Calculated properties

## AlIrFeHf (F-43m)
r²SCAN results
highest polar longitudinal frequency: 321 cm-1

## VPbO3Cl (Pnma)
r²SCAN and r²SCAN+rVV10 results
highest polar longitudinal frequency: 1012 cm-1

## Co2SiO4 (Fd-3m)
r²SCAN+U and HSE06 results
highest polar longitudinal frequency: 947 cm-1

## TbNi(SO4)(OH)3 (Pnma)
r²SCAN+U and HSE06 results
highest polar longitudinal frequency: 3643 cm-1

## Ba3SrO4 (Cmmm)
r²SCAN results
highest polar longitudinal frequency: 423 cm-1

## C10H14CdN4O4 (P-1)
r²SCAN and r²SCAN+rVV10 results
highest polar longitudinal frequency: 3269 cm-1

## SrB2Se4 (Cc)
r²SCAN results
highest polar longitudinal frequency: 809 cm-1

## TbKS2 (R-3m)
r²SCAN and r²SCAN+rVV10 results
highest polar longitudinal frequency: 302 cm-1